{"formula": "hydrogenated amorphous silicon carbonitride (SiCN:H) with 21% H (modelled as Si46N32C26H28)", "case": "one H2O molecule, at one cell's bottleneck, in a ring of 4 Si, 3 C and 1 N atoms, centred 1.4 Å from the nearest atom of the undisturbed glass, closest contact H to C 1.51 Å, at the transition state", "xc": "r²SCAN+rVV10", "remark": "the glass is a bond-switching model; for the intact gas, which may also react with the glass; a lower path may be missing", "net Bader charge on the molecule [e]": -0.21, "largest bond distance within the molecule [angstrom]": 1.027, "maximum displacement magnitude among the glass matrix atoms [angstrom]": 0.90, "strain energy of the glass network [eV]": 2.71}
{"formula": "antipolar orthorhombic (Pbca) Hf0.5Zr0.5O2", "case": "clamped to the polar phase's (111) plane at +1% biaxial strain, in its own lowest orientation, one quasi-random Hf16Zr16O64 cell", "xc": "r²SCAN+rVV10", "remark": "not checked against measurements", "shortest lattice parameter of the pseudocubic cell [angstrom]": 5.044, "intermediate axis length of the pseudocubic unit cell [angstrom]": 5.084, "pseudocubic long-axis length [angstrom]": 5.264}
{"formula": "isolated neutral K–Pb atom pair", "case": "zero of energy at infinitely separated atoms, lowest electronic state obtained", "xc": "scalar-relativistic LDA", "remark": "not checked against measurements; lacks spin-orbit coupling, which matters here", "E_int at R = 1.6 Å [eV]": 19.47, "E_int at R = 1.8 Å [eV]": 9.264, "E_int at R = 2 Å [eV]": 4.258, "E_int at R = 2.2 Å [eV]": 1.742, "E_int at R = 2.4 Å [eV]": 0.116, "E_int at R = 2.6 Å [eV]": -0.773}
{"formula": "clean Ge0.875Sn0.125(001)-2×1, strained to the lattice of Ge (−1.9%)", "case": "reaction PH3(g) → PH2* + H* (dissociative adsorption) at the two atoms of one dimer (bare Ge and bare Ge), 2.56 nm² cell", "xc": "r²SCAN+rVV10", "remark": "one random arrangement of the alloy", "d(P–Ge) at the TS (bond formed) [angstrom]": 2.35, "d(H–Ge) at the TS (bond formed) [angstrom]": 1.94, "d(P–H) at the TS (bond cleaved) [angstrom]": 1.64, "lower bound on the magnitude of the imaginary frequency at the transition state [cm^-1]": 893}
{"formula": "bare NiSi(010), in the setting Pnma, whose b is the shortest axis", "case": "surface Si atom (bonded to 4 Ni and Si, and to Cl of the adsorbate; 0.1 Å above the adsorbate-free surface's top heavy atom) beside reacted ClF3 (split into Cl (on Si) and 3 × F (on Si)), coverage 0.89 per nm²", "xc": "PBEsol ΔSCF on r²SCAN+rVV10 geometries", "remark": "its lab check passed, but had no case like this; the thin slab distorts; the surface is metastable, as it has a lower form; other products may be lower", "binding energy Eb of the silicon 2p3/2 level with respect to the Fermi energy after calibration to one experimental line [eV]": 99.91, "Si 2p3/2 binding energy shift relative to the substrate peak [eV]": 0.15}
{"formula": "TaC", "sg": "Fm-3m", "case": "vacancy-mediated migration of Mo, substitutional on the Ta site, paired with V_Ta", "xc": "DFT-r2SCAN", "remark": "not checked against measurements; a lower path may be missing; activation energies built on it missed their lab check", "3D migration barrier [eV]": 4.98, "highest saddle-point energy for solute jumps, relative to the most stable solute–vacancy pair [eV]": 4.64}
{"formula": "reduced-density amorphous InGaZnO4 (ρ = 5.53 g cm⁻³)", "case": "O atom (of a hydroxyl; neighbours Ga at 1.88 Å (which has 4 O), In at 2.18 Å (5 O); H at 0.988 Å; 0.99 Å from the defect) at interstitial H (charge +1; as a hydroxyl; nearest metals Ga at 2.3 Å, In at 2.8 Å, In at 2.9 Å, In at 3.2 Å and In at 3.3 Å)", "xc": "LAK ΔSCF on r²SCAN geometries", "remark": "a learned potential made the glass; without the cell's charged background, about 0.2 eV higher per unit of positive charge", "ΔEB(O 1s) with respect to the pristine-film O average [eV]": 1.47}
{"formula": "Mo at the Σ7 (0001) twist grain boundary in hcp Ru", "case": "one solute atom per 1.33 nm²", "xc": "DFT-r2SCAN", "remark": "only its sign was checked against measurements", "Δ(2γ_int) per solute atom in the Rice-Wang model, solute in the as-cleaved position (negative = embrittling) [eV]": 0.04, "change in ideal work of separation per area, solute remaining where cleavage leaves it [J m⁻²]": 0.00}
{"formula": "S at the Σ9 (111)/(-1-15)[1-10] asymmetric tilt grain boundary in fcc Cu", "case": "1.0 at/nm² of solute", "xc": "DFT-PBEsol", "remark": "the same calculation in r2SCAN missed its lab check; a lower structure may exist", "strongest-binding-site segregation energy, relative to the most stable site in bulk Cu (negative if bound) [eV]": -0.59}
{"formula": "bare C54-TiSi2(001)", "case": "C atom (bonded to 3 H and In; one of 2 alike) of intact adsorbed InMe3, coverage 0.64 per nm²", "xc": "r²SCAN on r²SCAN+rVV10 geometries", "remark": "the thin slab distorts; the surface is metastable, as it has a lower form; at best metastable, as a reacted form is lower", "ground-state partial charge on C from Bader analysis [e]": -0.38, "Bader charge of C with the core hole (hole charge included) [e]": -1.21, "number of electrons gained by the adsorbate on core-hole formation from Bader analysis, which overestimates the charge transfer": 0.49}
{"formula": "V_O defect in the interface region of SiO2 on Si(111)", "case": "at a depth of 5.1 Å in amorphous SiO2 from interface 2, 2-fold coordinated by Si", "xc": "DFT-HSE06", "remark": "one site in one model; shallow levels aren't counted", "stable charge state throughout the Si band gap [e]": 0.00}
{"formula": "C", "sg": "Fd-3m", "case": "Nb_C defect, global-minimum configuration found for each charge state", "xc": "DFT-HSE06", "relaxation volume in charge state -1 with the Fermi level at the valence band maximum [Å³]": 15.3, "ΔV_rel (q = -1, EF = EC) [Å³]": 14.5, "strain derivative of the defect formation energy, dE_f/dε, for biaxial tension in the (001) plane, q = -1, EF at the VBM [meV/%]": -792, "strain derivative of the defect formation energy under uniaxial tension along [110], charge state -1, Fermi level at the VBM [meV/%]": -392}
{"formula": "Bi2Se3 monolayer on a polar α-In2Se3 monolayer", "case": "1×1 Bi2Se3 on the octahedral side of a 1×1 polar layer, the latter strained to match with its dipole pointing away from the interface", "xc": "r²SCAN+rVV10", "remark": "not checked against measurements", "VBM relative to the vacuum level above (at 0.19 of the way from Γ to K) [eV]": -6.177, "fraction of the VBM state localized on layer 1 from the bottom [%]": 18, "fraction of the VBM state localized on layer 2 from the bottom [%]": 82, "Γ-point CB edge position vs. top vacuum level [eV]": -5.533, "projected weight of the lowest-energy conduction band state on layer 1 from the bottom [%]": 89, "projected weight of the lowest-energy conduction band state on layer 2 from the bottom [%]": 11}
{"formula": "interstitial O near the interface of amorphous Al2O3 on amorphous InGaZnO4", "case": "1.5 Å into the amorphous InGaZnO4 from interface 1, bonded to 1 O at charge +2, bonded to 1 Al + 1 Ga at charge -2, Fermi level at the VBM of amorphous InGaZnO4, against O2 molecules", "xc": "DFT-r2SCAN", "remark": "one site in one model; includes a wider rearrangement of the stack; not converged with the cell's size; not checked against measurements", "formation energy (q = +1) [eV]": 0.47}
{"formula": "clean (110) surface of molybdenum", "case": "C atom (in C2H5S; bonded to 3 H and C) of the adsorbed product of the step EtSH → SEt* + H* (EtSH dissociates at a bond to H), θ = 0.89 nm⁻²", "xc": "PBEsol ΔSCF on r²SCAN+rVV10 geometries", "remark": "not checked against measurements; the product may have lower forms", "core-level C 1s binding-energy shift (relative to C bonded to 3 H and C in gaseous EtSH, after adding the adsorbate-free surface's work function) [eV]": -1.08}
{"formula": "a-HfO2", "case": "reaction Hf-O + H2 → Hf-H + H-O of one molecule with one Hf-O bond, at one representative 2 Å Hf–O bond, attacked Hf coordinated by 5 O, leaving O by 4 Hf at 102°, 108° and 123° to that bond", "xc": "rev-vdW-DF2 on r²SCAN+rVV10 geometries", "remark": "not checked against measurements; a learned potential made the glass; other bonds change too; the search is unsure in glasses with a metal", "energy of the unreacted molecule adjacent to the bond vs. the isolated molecule and guest-free glass [eV]": 1.31}